{"formula": "YSc2O4", "sg": "Cmcm", "xc": "r²SCAN", "least plasma energy over polarisations [eV]": 1.43, "ratio of the second-greatest to the greatest of the three principal plasma energies": 0.45, "share of sunlight that a flat surface absorbs [%]": 63, "transmittance of daylight through a film 10 nm thick [%]": 88, "plasmonic quality −ε1/ε2 at 633 nm": 0.28, "reflectance at 633 nm [%]": 37}
{"formula": "LiZrSe2", "sg": "I41/amd", "xc": "r²SCAN", "least plasma energy over polarisations [eV]": 1.79, "ratio of the second-greatest to the greatest of the three principal plasma energies": 1, "share of sunlight that a flat surface absorbs [%]": 61, "transmittance of daylight through a film 200 nm thick [%]": 6, "plasmonic quality −ε1/ε2 at 555 nm": 0.00, "reflectance at 555 nm [%]": 19}
{"formula": "Cs2GeH3", "sg": "P3m1, no. 156", "xc": "r²SCAN", "least plasma energy over polarisations [eV]": 0.30, "ratio of the second-greatest to the greatest of the three principal plasma energies": 1, "share of sunlight that a flat surface absorbs [%]": 78, "transmittance of daylight through a film 200 nm thick [%]": 36, "plasmonic quality −ε1/ε2 at 555 nm": 0.00, "reflectance at 555 nm [%]": 2}
{"formula": "AlZr6N8", "sg": "P3m1", "xc": "r²SCAN", "least plasma energy over polarisations [eV]": 0.72, "ratio of the second-greatest to the greatest of the three principal plasma energies": 1, "share of sunlight that a flat surface absorbs [%]": 46, "transmittance of daylight through a film 10 nm thick [%]": 81, "plasmonic quality −ε1/ε2 at 800 nm": 5.21, "reflectance at 800 nm [%]": 87}
{"formula": "Ag8Nb3O13Sr3Ti", "sg": "P-1, no. 2", "case": "wavelength: 633, thickness: 10", "xc": "r²SCAN+rVV10", "least plasma energy over polarisations [eV]": 0.02, "ratio of the second-greatest to the greatest of the three principal plasma energies": 0.91, "width of the clear window above the lowest plasmon [eV]": 0.76, "reflectance at 633 nm [%]": 48, "plasmonic quality −ε1/ε2 at 633 nm": 0.00, "lightness L*": 61}
{"formula": "Bi2Hg2TaO4F4", "sg": "P21/c", "xc": "r²SCAN+rVV10", "least plasma energy over polarisations [eV]": 0.02, "ratio of the second-greatest to the greatest of the three principal plasma energies": 0.66, "share of sunlight that a flat surface absorbs [%]": 64, "transmittance of daylight through a film 10 nm thick [%]": 83, "plasmonic quality −ε1/ε2 at 633 nm": 0.00, "reflectance at 633 nm [%]": 37}
{"formula": "LaN2Zr", "sg": "Fd-3m, no. 227", "xc": "r²SCAN", "least plasma energy over polarisations [eV]": 4.67, "ratio of the second-greatest to the greatest of the three principal plasma energies": 1, "share of sunlight that a flat surface absorbs [%]": 42, "transmittance of daylight through a film 200 nm thick [%]": 12, "plasmonic quality −ε1/ε2 at 555 nm": 0.00, "reflectance at 555 nm [%]": 5}
{"formula": "P2S4SrY5", "sg": "P6_3/mmc, no. 194", "xc": "r²SCAN", "least plasma energy over polarisations [eV]": 2.59, "ratio of the second-greatest to the greatest of the three principal plasma energies": 1, "share of sunlight that a flat surface absorbs [%]": 46, "transmittance of daylight through a film 10 nm thick [%]": 89, "plasmonic quality −ε1/ε2 at 633 nm": 0.00, "reflectance at 633 nm [%]": 15}
{"formula": "Ca9Pd", "sg": "Cmcm, no. 63", "xc": "r²SCAN", "least plasma energy over polarisations [eV]": 2.49, "ratio of the second-greatest to the greatest of the three principal plasma energies": 0.94, "share of sunlight that a flat surface absorbs [%]": 25, "transmittance of daylight through a film 10 nm thick [%]": 63, "plasmonic quality −ε1/ε2 at 633 nm": 1.91, "reflectance at 633 nm [%]": 76}
{"formula": "Tm3S4", "sg": "Cmmm", "xc": "r²SCAN+rVV10", "least plasma energy over polarisations [eV]": 3.47, "ratio of the second-greatest to the greatest of the three principal plasma energies": 0.98, "share of sunlight that a flat surface absorbs [%]": 59, "transmittance of daylight through a film 10 nm thick [%]": 90, "plasmonic quality −ε1/ε2 at 1064 nm": 5.07, "reflectance at 1064 nm [%]": 83}
{"formula": "Sc3O4", "sg": "Cmmm", "xc": "r²SCAN", "least plasma energy over polarisations [eV]": 2.97, "ratio of the second-greatest to the greatest of the three principal plasma energies": 0.99, "share of sunlight that a flat surface absorbs [%]": 51, "transmittance of daylight through a film 10 nm thick [%]": 94, "plasmonic quality −ε1/ε2 at 633 nm": 0.00, "reflectance at 633 nm [%]": 46}
{"formula": "Ba7Bi8O24", "sg": "R32, no. 155", "xc": "r²SCAN", "least plasma energy over polarisations [eV]": 2.63, "ratio of the second-greatest to the greatest of the three principal plasma energies": 1, "share of sunlight that a flat surface absorbs [%]": 66, "transmittance of daylight through a film 10 nm thick [%]": 86, "plasmonic quality −ε1/ε2 at 633 nm": 0.00, "reflectance at 633 nm [%]": 6}
{"formula": "BiNd2Te4", "sg": "Imma, no. 74", "xc": "r²SCAN+rVV10", "least plasma energy over polarisations [eV]": 3.59, "ratio of the second-greatest to the greatest of the three principal plasma energies": 1, "share of sunlight that a flat surface absorbs [%]": 53, "transmittance of daylight through a film 10 nm thick [%]": 46, "plasmonic quality −ε1/ε2 at 633 nm": 0.00, "reflectance at 633 nm [%]": 32}
{"formula": "Al2N11ZnZr7", "sg": "Cm, no. 8", "case": "wavelength: 555, thickness: 200", "xc": "r²SCAN", "least plasma energy over polarisations [eV]": 0.11, "ratio of the second-greatest to the greatest of the three principal plasma energies": 0.96, "reflectance at 555 nm [%]": 12, "plasmonic quality −ε1/ε2 at 555 nm": 0.00, "lightness L*": 44, "redness a*": 4}
{"formula": "B2C2Y", "sg": "P4/mbm, no. 127", "xc": "r²SCAN", "least plasma energy over polarisations [eV]": 5.19, "ratio of the second-greatest to the greatest of the three principal plasma energies": 1, "share of sunlight that a flat surface absorbs [%]": 48, "transmittance of daylight through a film 10 nm thick [%]": 65, "plasmonic quality −ε1/ε2 at 633 nm": 0.03, "reflectance at 633 nm [%]": 43}
{"formula": "LiN4Zr3", "sg": "Pm-3m, no. 221", "xc": "r²SCAN", "least plasma energy over polarisations [eV]": 5.06, "ratio of the second-greatest to the greatest of the three principal plasma energies": 1, "share of sunlight that a flat surface absorbs [%]": 53, "transmittance of daylight through a film 10 nm thick [%]": 82, "plasmonic quality −ε1/ε2 at 633 nm": 0.00, "reflectance at 633 nm [%]": 8}